Simulation summary

According to r²SCAN+rVV10, the band of the antisymmetric deformation of CH3 bonded to O (4 modes per cell) at the reacting site after the step Si-H* + SiPh(OMe)3 → Si-SiPh(OMe)2* + MeOH on hydrogen-terminated silicon (100)-(2×1) with one hydrogen atom at each end of every dimer (1.2 nm² surface cell) (remark: the product may have lower forms) has an intensity-weighted average harmonic wavenumber of 1479 cm-1 and a harmonic wavenumber ν̃ of the deuterated analogue (D instead of H) of 1066 cm-1. According to r²SCAN+rVV10, the band of the Si-O stretch of OH bonded to Si (mixed with the motion of the slab's own bonds; bend of OH bonded to Si; the higher in wavenumber of 2 such; 2 modes per cell) at the reacting site after the step O-SiH2I* + H2O → O-SiH2(OH)* + HI (earlier: SiH2I2 binds at O-H and loses I as HI) on (101)-oriented alpha-cristobalite SiO2 with 4.9 Q3 Si-OH surface sites per nm² (1.6 nm² surface cell) (remark: such values missed their lab check in r2SCAN+rVV10; the product may have lower forms) has an intensity-weighted average harmonic wavenumber of 953 cm-1. According to GGA-PBEsol, the band of the rock of CH3 bonded to Si (mixed with the antisymmetric Si-C stretch of CH3 bonded to Si; the 3rd highest in wavenumber of 3 such; 2 modes per cell) at the reacting site after the step O-H* + SiMe3(NMe2) → O-SiMe3* + HNMe2 on hydroxylated (111) surface of bixbyite In2O3 with a bridging OH density of 3.4 nm⁻² (1.8 nm² surface cell) (remark: such values missed their lab check in r2SCAN+rVV10; the product may have lower forms) has an intensity-weighted average harmonic wavenumber of 650 cm-1. According to r²SCAN+rVV10, a gain peak (mostly the O-H stretch of weakly hydrogen-bonded OH bonded to Ga and In) in the infrared difference spectrum (after less before, reacting groups only, field normal to the surface, 20 cm-1 line width) of the step O-H* + O-SiMe2(NMe2)* → (O)2SiMe2* + HNMe2 (earlier: SiMe2(NMe2)2 binds at O-H and loses NMe2 as HNMe2) on amorphous InGaZnO4 slab bearing 6.9 OH per square nanometer of surface (1.2 nm² surface cell) (remark: such values missed their lab check in r2SCAN+rVV10; one small patch, and a learned potential made the glass; the product may have lower forms) has a harmonic frequency of 3690 cm-1. According to RPBE at r²SCAN's lattice, the aluminum-vacancy pair (Al_Ga–V_Ga) in GaN (gallium(III) nitride) (charge -1, C1 symmetry, local vibrational mode: the highest of 5, mainly a stretch of N-Al) has a harmonic vibrational frequency of 799 cm-1. At the rev-vdW-DF2 level, the band of the rock of NH2 bonded to Si (the higher in wavenumber of 2 such; one mode per cell) at the reacting site after the step N-H* + Hf(NMe2)4 → N-Hf(NMe2)3* + HNMe2 on (10-10) face of beta-Si3N4 carrying 4.5 NH2 sites and 4.5 NH sites per nm² (1.3 nm² surface cell) (remark: such values missed their lab check in r2SCAN+rVV10; the product may have lower forms) shows a harmonic frequency of 913 cm-1. At the rev-vdW-DF2 level, the band of the Mo-Cl stretch of Cl bonded to Mo (3 modes per cell) at the reacting site after the step O-H* + MoCl5 → O-MoCl4* + HCl on hydroxylated α-Al2O3(0001) surface with 15.3 bridging OH groups per nm² (1.4 nm² surface cell) (remark: such values missed their lab check in r2SCAN+rVV10; the product may have lower forms; less sure, as it couples to atoms that were held) shows an intensity-weighted average harmonic wavenumber of 348 cm-1. At the rev-vdW-DF2 level, the band of the N-N stretch of NH2 bonded to Mo and N (mixed with the skeletal bend at Mo bonded to 10 Mo and N; one mode per cell) at the reacting site after the step N2H4 → NHNH2* + H* (N2H4 dissociates at a bond to H) on bare Mo(110) (1.1 nm² cell) (remark: such values missed their lab check in r2SCAN+rVV10; the product may have lower forms) shows a harmonic frequency of 877 cm-1. At the GGA-PBEsol level, the band of the antisymmetric C-H stretch of CH3 bonded to N (2 modes per cell) at the reacting site before the step NMe2* → MeN=CH2* + H* (earlier: NMe2 is adsorbed alone) on adsorbate-free Ru(0001) (1.0 nm² surface cell) (remark: such values missed their lab check in r2SCAN+rVV10) shows an intensity-weighted average harmonic wavenumber of 2972 cm-1. At the RPBE at r²SCAN's lattice level, the carbon-silicon pair (C_O–Si_Hf) in HfO2 (hafnium dioxide) (Pca2_1) (charge -2, at a 4-fold site of O, C1 symmetry, local vibrational mode: the 2nd highest of 2) (remark: its lab check passed, but had no case like this; may lie within the host's longitudinal optical band) shows a harmonic vibrational frequency of 787 cm-1. At the r2SCAN meta-GGA level, Mg on Si's site next to interstitial F in 4H-SiC (P63mc) (4H polytype, charge +1, C1 but nearly Cs symmetry, local vibrational mode: the 2nd highest of 5, mostly of atoms other than the defect's F and Mg, in a phonon gap) (remark: its lab check passed, but had no case like this; the ground state's spin is unsure) shows a harmonic vibrational frequency of 693 cm-1 and a harmonic vibrational wavenumber after ²⁴Mg → ²⁶Mg substitution of the defect Mg atom of 692 cm-1. At the r2SCAN meta-GGA level, the arsenic-phosphorus pair (As_Te–P_Te) in CdTe (cadmium(II) telluride) (charge +1, Cs symmetry, local vibrational mode: the 3rd highest of 4) shows a harmonic vibrational frequency of 249 cm-1 and a harmonic mode frequency ω (64-site supercell, Brillouin zone sampled at one point) of 258 cm-1.